compound & space group & functional & remark & result \\
\hline
stannite SnCdCu$_2$S$_4$ & I$\bar{4}$2m & DFT (LDA) & without LO-TO splitting & highest zone-center phonon 343 cm⁻¹ \\
PSeCl & R3m & HSE06+D3(BJ) & - & computed band gap 1.44 eV \\